DFT results

Formula; Symmetry; Case; Theory; Remark; Result
α-cristobalite SiO2(101) with 4.9 single silanols per nm²; -; "band of the bend of OH bonded to Si (the lower in wavenumber of 2 such; 2 modes per cell) at the reacting site after the step Hf-O-H* + HfCl4 → Hf-O-HfCl3* + HCl (earlier: HfCl4 binds at O-H and loses Cl as HCl, then H2O replaces the grafted group's Cl with OH, releasing HCl (three times)), 1.6 nm² cell"; r2SCAN+rVV10; "such values missed their lab check in r2SCAN+rVV10; the product may have lower forms; less sure, as it couples to atoms that were held"; "harmonic vibrational frequency (intensity-weighted average) 867 1/cm; ν̃_harm with H replaced by ²H 670 1/cm"
Si(100)-(2×1):H with one H bonded to each Si of every dimer; -; "band of the C-H stretch of CH2 bonded to C and N (the lower in wavenumber of 2 such; one mode per cell) at the reacting site after the step Si-H* + Hf(NEtMe)4 → Si-NEtMe* + HfH(NEtMe)3, 1.2 nm² cell"; rev-vdW-DF2; the product may have lower forms; harmonic wavenumber 2829 1/cm
β-phase Si3N4 (0001) surface with areal densities of 6.0 NH2/nm² and 6.0 NH/nm²; -; band of the scissor of NH2 bonded to Hf and Si (one mode per cell) at the reacting site after the step N-H* + Hf(NMe2)4 → N-Hf(NMe2)3* + HNMe2, 1.5 nm² cell; rev-vdW-DF2; "such values missed their lab check in r2SCAN+rVV10; the product may have lower forms"; harmonic wavenumber 1533 1/cm
HfO2 (hafnium dioxide); Pca2_1; Si_Hf-H_i complex, charge -1, C1 symmetry, local vibrational mode: the highest of 6, mainly a stretch of Si-H; DFT (r2SCAN); -; "harmonic wavenumber 2742 1/cm; harmonic LVM frequency ω after D-for-H substitution at the defect 1971 1/cm; ω_harm (defect ²⁸Si → ³⁰Si) 2739 1/cm"